Calculated properties

We ran r2SCAN on ScHfZr2 in Cmmm and found that its electrical resistivity at 300 K is 69.3 μΩ-cm.

When CuPdIn in C2/m is calculated with r2SCAN, the electrical resistivity at 300 K is 9.1 μΩ-cm.

We ran r2SCAN on tetragonal HfN2Sc in P4/mmm, no. 123 and found that its electrical resistivity at 300 K is 10.0 μΩ-cm.

We ran r2SCAN on tetragonal CaYZn in I4mm, no. 107 and found that its electrical resistivity at 300 K is 56.3 μΩ-cm.

When tetragonal Al4InLa2Zn3 in P-4m2, no. 115 is calculated with r2SCAN, the electrical resistivity at 300 K is 18.2 μΩ-cm.

We ran PBEsol on orthorhombic Hf3Zr in Cmmm, no. 65 and found that its electrical resistivity at 300 K is 30.3 μΩ-cm.

We ran r2SCAN on AgCuAl4 in P3m1 and found that its electrical resistivity at 300 K is 5.2 μΩ-cm.

When rhombohedral BZr2 in R3m, no. 160 is calculated with r2SCAN, the electrical resistivity at 300 K is 66.9 μΩ-cm.

We ran PBEsol on TiZrAg in I4mm and found that its electrical resistivity at 300 K is 25.7 μΩ-cm.

We ran r2SCAN on CaYGaSi in Amm2 and found that its electrical resistivity at 300 K is 69.2 μΩ-cm.

When hexagonal C2Hf4PSi in P-6m2, no. 187 is calculated with r2SCAN, the electrical resistivity at 300 K is 36.6 μΩ-cm.

We ran r2SCAN on tetragonal Al2HfPd in P4/mmm, no. 123 and found that its electrical resistivity at 300 K is 12.7 μΩ-cm.

We ran r2SCAN on orthorhombic AlMoTiZn in Pmmm, no. 47 (using the TiMoAuAl cell parameters) and found that its electrical resistivity at 300 K is 19.3 μΩ-cm.

We ran r2SCAN on tetragonal CHf2N3Zr2 in P4mm, no. 99 and found that its electrical resistivity at 300 K is 19.8 μΩ-cm.

We ran r2SCAN on trigonal N4RuTa3 in P-3m1, no. 164 (using the Mo3RuN4 cell parameters) and found that its electrical resistivity at 300 K is 63.7 μΩ-cm.

We ran PBEsol on ScAgZn2 in F-43m and found that its electrical resistivity at 300 K is 22.5 μΩ-cm.

When tetragonal Au2Be in I4/mmm, no. 139 is calculated with r2SCAN, the electrical resistivity at 300 K is 8.4 μΩ-cm.

When NbPdAl in P63/mmc is calculated with PBEsol, the electrical resistivity at 300 K is 35.0 μΩ-cm.

We ran PBEsol on rhombohedral MgPdSrZn in R3m, no. 160 and found that its electrical resistivity at 300 K is 14.9 μΩ-cm.

When tetragonal GaIr2SnSr2 in P4mm, no. 99 is calculated with r2SCAN, the electrical resistivity at 300 K is 55.0 μΩ-cm.

We ran PBEsol on orthorhombic C3W4 in Cmmm, no. 65 (using the V4C3 cell parameters) and found that its electrical resistivity at 300 K is 23.5 μΩ-cm.

We ran PBEsol on tetragonal GaPt2SrZn in I-4m2, no. 119 and found that its electrical resistivity at 300 K is 14.8 μΩ-cm.

When orthorhombic Ca2CuNi in Amm2, no. 38 is calculated with PBEsol, the electrical resistivity at 300 K is 10.4 μΩ-cm.

We ran PBEsol on Sc3Zr in P-6m2 (remark: doubtful) and found that its electrical resistivity at 300 K is 87.8 μΩ-cm.